Calculated properties

Compound, System, Method, Shortest adsorbate–surface C–W distance [Å]
benzene adsorbed on bare W(110), "not dissociated, surface concentration 0.88E14 cm-2", vdW-DF2, 2.33